First-principles data

| compound | space group | case | theory | remark | surface energy σ [J m⁻²] |
|---|---|---|---|---|---|
| PbBe2SiP4 | I-4, #82 | (110) surface plane | r²SCAN | - | 0.90 |
| Mn3Pd7 | Cmmm | (151) surface | r2SCAN+rVV10 | - | 1.84 |
| ErMoO4Br | P-1 | (010) surface | r²SCAN | - | 0.41 |
| MnIrBr6 | C2/m | (100) surface | r²SCAN | - | 0.04 |
| Ga3CuAs2Te2 | C2, #5 | (11-1) surface plane | r2SCAN+rVV10 | may be polar | 0.69 |
| Sr2PBr | R-3m | (10-14) surface | r2SCAN+rVV10 | - | 0.52 |
| OsPa2 | I4/mcm, #140 | (312) surface plane | r2SCAN+rVV10 | - | 2.03 |
| ordered Hf0.5Zr0.5 | P-6m2, #187 | (21-31) surface plane | r²SCAN | - | 2.11 |
| ordered ZnGe0.5Si0.5N2 | P21, #4 | (10-2) surface plane | r²SCAN | - | 2.05 |
| Cu8Ga | I4/mmm | (110) surface | r²SCAN | - | 1.58 |
| double perovskite PtNiLa2O6 | - | (010) surface plane | r²SCAN | - | 1.51 |
| CuInSiTe4 | I-4 | (114) surface | r2SCAN+rVV10 | may be polar | 0.58 |